We ran HISS on C_O with added H near the a-HfO2/a-InGaZn4O7 interface (3.7 Å from interface 1 on the amorphous InGaZn4O7 side) (remark: one site in one model; a nearby site is lower; a lower state of another sort isn't counted; includes a wider rearrangement of the stack; the passivant doesn't stay bonded at the defect; an unsure charge correction; not checked against measurements) and found that its E_bind of H (isolated-atom reference, positive = stable against loss of the atom), EF at the amorphous InGaZn4O7 VBM is 5.56 eV.
When defect complex of an oxygen vacancy and an added hydrogen atom near the a-SiO2/a-InGaZnO4 heterointerface (model 2) (5.7 Å from interface 1 on the amorphous SiO2 side) is calculated with DFT (r2SCAN) (remark: one site in one model; a nearby site is lower; a lower state of another sort isn't counted; not checked against measurements), the H binding energy at fixed charge state q = 0 (free-atom reference, positive = bound) is 1.29 eV and the energy released on binding a free H atom, with the Fermi level at the conduction-band minimum of amorphous InGaZnO4 is 2.13 eV.